We ran HSE06 with spin-orbit coupling on SnH₆S₂Cl₆ (P2₁3) and found that its excess of the least direct gap over the band gap with spin-orbit coupling in HSE06 is 0.00 eV.
When TlTeS (P1) is calculated with HSE06 with spin-orbit coupling, the excess of the least direct gap over the band gap with spin-orbit coupling in HSE06 is 0.04 eV.